DFT results

Within HSE06 on r²SCAN+rVV10 geometries, zinc blende ZnO with Mg on 4.17% of the cation sites (stress-free, one quasi-random Zn46Mg2O48 cell) (remark: not checked against measurements) is found to have an energy relative to the wurtzite phase of 23.9 meV per formula unit.